DFT results

Q: What does r2SCAN+U give for KAg₂₃Ni₇InF₄₈ (P1)?
A: The maximum local magnetic moment is 1.69 Bohr magnetons and the energy advantage of parallel spin alignment over the best alternative arrangement is -45 meV per magnetic atom.